{"compound": "the sublimation Al2(C6H14NO)2(Me)4(s) → Al2(C6H14NO)2(Me)4(g) (C6H14NO has SMILES CC(C)N([O-])C(C)C)", "system": "molecular crystal, space group P-1, 1 formula unit per primitive cell", "method": "r2SCAN-D4//rev-vdW-DF2", "remark": "the same calculation in rev-vdW-DF2 missed its lab check on differences between like compounds", "E_sub (no ZPE or thermal corrections) [kJ mol⁻¹]": 113.0, "enthalpy of sublimation at 298 K [kJ mol⁻¹]": 110.4, "D4 dispersion correction to the static sublimation energy [kJ mol⁻¹]": 78.1}
{"compound": "monolayer MgCl2 on monolayer SnS2 in antiparallel AbC BaC stacking", "system": "anion positions in capital letters, lowest plane first, strained to remove the lattice mismatch", "method": "r2SCAN+rVV10", "remark": "not checked against measurements", "total energy relative to the AbC AcB stacking [meV per unit cell]": 0.20, "vertical distance between the nearest atomic planes of adjacent layers [Å]": 3.146, "electrostatic potential difference (vacuum above minus vacuum below) [mV]": 93.9, "interlayer shear mode (SM) frequency for rigid layers [cm^-1]": 18.6, "rigid-layer compressional mode frequency [cm^-1]": 37.1, "bottom-to-top interlayer electron transfer Δn [×10¹² cm⁻²]": -2.46}
{"compound": "amorphous In-Ga-O with In:Ga = 1:5", "system": "O atom (bonded to 3 Ga; 3.93 Å from the defect) at interstitial H (charge -1; as H on metal; nearest metals Ga at 1.6 Å, Ga at 1.9 Å, Ga at 2.6 Å, Ga at 2.9 Å and Ga at 3.0 Å)", "method": "DFT (r2SCAN)", "remark": "such values missed their lab check; a learned potential made the glass; usually not the lowest form at this charge", "electric quadrupole coupling constant C_Q of the O-17 nucleus [MHz]": 5.67, "electric field gradient asymmetry parameter": 0.23}
{"compound": "(101) surface of α-cristobalite SiO2 with 4.9 Q³ silanols per nm²", "system": "reaction Si-O-H* + GaMe3 → Si-O-GaMe2* + CH4 (next cycle's ligand exchange; following O-H* + SiCl4 → O-SiCl3* + HCl and then O-SiCl3* + H2O → O-SiCl2(OH)* + HCl and then O-SiCl2(OH)* + H2O → O-SiCl(OH)2* + HCl and then O-SiCl(OH)2* + H2O → O-Si(OH)3* + HCl; the grafted Si is bonded to one O of the surface), periodic cell with a 1.63 nm² cross section", "method": "HSE06-D3(BJ)//r2SCAN+rVV10 with a ωB97M-V cluster correction", "remark": "not checked against measurements", "reactant adsorption energy (negative if bound) [eV]": -0.87, "final-state energy with the by-product desorbed, referenced to the isolated reactants [eV]": -1.47, "E(adsorbed products before desorption) − E(separated reactants) [eV]": -1.61, "volatile by-product desorption energy [eV]": 0.13}
{"compound": "CH3 adsorbed on Al-terminated Al3Ta(110) precovered with 8.6 Cl per nm²", "system": "1.4 nm² cell", "method": "rev-vdW-DF2", "remark": "the surface itself rearranges; the layer rearranges into a lower form than its reference; may include a further rebuilding of the surface", "d_min(C–Al), adsorbate C to surface Al [Å]": 2.17, "max. C-H bond length (adsorbate) [Å]": 1.11}
{"compound": "(110)Si/SiO2 structure", "system": "Si atom (bonded to 1 H at 1.48 Å, 1 O at 1.76 Å and 2 Si at 2.33 to 2.34 Å; bonded to the added H; 0.9 Å into the Si from the interface) at interstitial H (charge +1; 0.1 Å into the amorphous SiO2 from the interface) in a stack", "method": "hybrid DFT (HSE06)", "remark": "one small model of the interface; atoms move off their sites", "net charge on Si from ground-state IAO population analysis [e]": 0.50}
{"compound": "monoclinic HfO2", "space_group": "P21/c, no. 14", "system": "P-on-O substitution, threefold-coordinated O site, -1 charge state, off-center P, free-carrier scattering neglected, defect concentration 1×10²⁰ cm⁻³, directionally averaged", "method": "PBEsol (partly with r2SCAN force constants) + T-matrix and Boltzmann transport", "remark": "the same calculation in r2SCAN missed its lab check on dopants that give free carriers; the defect's scattering is probably a little low; the host's anharmonic force constants fit less well than usual", "phonon thermal conductivity kph at 300 K for a Casimir length of 20 nm [W m-1 K-1]": 4.45, "phonon thermal conductivity kph at 300 K for a Casimir length of 100 nm [W m-1 K-1]": 6.54, "phonon thermal conductivity kph at 300 K for a Casimir length of 1000 nm [W m-1 K-1]": 8.95}
{"compound": "amorphous multicomponent oxide with In, Ga and Zn cations in a mole ratio of 2:1:1", "system": "In atom (neighbours O at 2.06, 2.08, 2.12, 2.12 and 2.39 Å; nearest metal In at 3.10 Å; 2.15 Å from the defect) at an O vacancy (charge +2; the missing O was bonded to 3 In and 1 Ga; nearest metals In at 2.2 Å, In at 2.3 Å, Ga at 2.4 Å, In at 2.5 Å and In at 3.3 Å)", "method": "HSE06 on r2SCAN geometries", "remark": "such values missed their lab check, which had only other elements; a learned potential made the glass; the sign means little, as η is near 1", "nuclear quadrupole interaction constant C_Q(¹¹⁵In) [MHz]": 217, "electric field gradient asymmetry parameter": 0.96}
{"compound": "CH3CH2CH2CH2* on Al/Cu-terminated η2-CuAl(001), Miller indices in the b < c < a setting", "method": "rev-vdW-DF2", "remark": "this method missed its lab check", "E_f (vs. CH4(g), H2(g)) [eV]": 1.74}
{"compound": "hydroxylated wurtzite ZnO(10-10), with 3.0 terminal OH, 3.0 bridging OH and 3.0 H2O per nm²", "system": "reaction O-H* + AlMe3 → O-AlMe2* + CH4 (first ligand exchange), 1.34 nm² cell", "method": "r2SCAN+rVV10", "remark": "this method missed its lab check on barriers", "ΔE‡ (from the adsorbed state) [eV]": 0.53, "TS energy vs. separated reactants [eV]": -1.08, "reverse barrier from the adsorbed products [eV]": 2.28}
{"compound": "InGaZnO4", "space_group": "P2/m", "system": "F on O's site next to Li on Zn's site, with its cations ordered, on the O site with 3 In + 1 Zn neighbours at a mean 2.12 Å, net spin 2 μB at charge +2 and 1 μB at charge +1", "method": "DD-r2SCAN", "remark": "from an extrapolated curve; such values missed their lab check", "Franck–Condon relaxation energy in charge state +2 after a vertical transition from charge state +1 [eV]": 1.05, "SHR in charge state +2, from the geometry of charge state +1": 30}
{"compound": "(010)-oriented monoclinic HfO2 between two (001)-oriented TiN electrodes with O added at an areal density of 7.5 nm⁻²", "system": "Hf atom (bonded to 6 O at 2.02 to 2.19 Å; 2.0 Å from the defect's centre; 3.4 Å into the monoclinic HfO2(010) from the electrode's outer plane) at an O vacancy (4.1 Å into the monoclinic HfO2(010) from the electrode's outer plane) in a stack", "method": "DFT (r2SCAN)", "remark": "one small model of the interface; includes a wider rearrangement of the stack; atoms move off their sites; the defect has rebonded away from its first site; a lower structure may be missing", "ground-state net Bader charge on the hafnium atom [e]": 2.68, "number of electrons gained by the core-ionized atom in bands within ~1 eV of EF": 0.26}
{"compound": "amorphous Ga-Zn oxide (Ga:Zn = 1:5)", "system": "O atom (bonded to 4 Zn; 3.14 Å from the defect) at an O vacancy holding two H (charge 0; as two H on metals; the missing O was bonded to 1 Ga and 3 Zn; nearest metals Ga at 1.8 Å, Zn at 2.0 Å, Zn at 2.7 Å, Zn at 2.8 Å and Zn at 3.1 Å)", "method": "DFT (r2SCAN)", "remark": "such values missed their lab check; a learned potential made the glass", "electric quadrupole coupling constant C_Q of the O-17 nucleus [MHz]": 1.49, "electric field gradient asymmetry parameter": 0.31}
{"compound": "amorphous Ga-Zn-O with Ga:Zn = 2:1", "system": "Zn atom (neighbours O at 1.87, 1.95, 1.97 and 2.04 Å; nearest metal Ga at 2.95 Å; 4.42 Å from the defect) at an O vacancy holding one H (charge 0; as H on metal; the missing O was bonded to 3 Ga; nearest metals Ga at 1.7 Å, Ga at 2.0 Å, Ga at 2.0 Å, Zn at 3.5 Å and Ga at 3.5 Å)", "method": "LAK on r2SCAN geometries", "remark": "not checked against measurements; a learned potential made the glass; the isotropic part lacks core polarization; this form is never the stable one in HSE06", "Fermi contact term a_iso for ⁶⁷Zn [MHz]": 16.3, "smallest-magnitude principal value of the ⁶⁷Zn hyperfine tensor [MHz]": 15.3, "⁶⁷Zn hyperfine principal value (intermediate in magnitude) [MHz]": 15.8, "⁶⁷Zn hyperfine tensor eigenvalue of greatest magnitude [MHz]": 17.9}
{"compound": "monoclinic ZrO2", "space_group": "P21/c, no. 14", "system": "Si-Si pair (Si_Zr–Si_Zr), q = -1, S = 1/2, approximately C1 symmetry", "method": "PBEsol on HSE06 geometries", "remark": "this charge is never the stable one", "net unpaired spin on all oxygen atoms combined [electrons]": 0.32, "net unpaired spin on all silicon atoms combined [electrons]": 0.01, "net unpaired spin on all zirconium atoms combined [electrons]": 0.66}
{"compound": "bilayer of α-In2Se3-type In2Te3 (fourfold side up) on α-In2Se3-type In2Te3 (fourfold side down) in AbBcA AcBbA stacking", "system": "registry given bottom first, anions in caps", "method": "rev-vdW-DF2", "remark": "not checked against measurements; a layer's own planes slip at some shifts, so it may keep its form only by symmetry; a layer's own planes begin to slip between the stable stackings; sensitive to the choice of valence shells", "total energy relative to the AbBcA BaCcB stacking [meV per unit cell]": 147.41}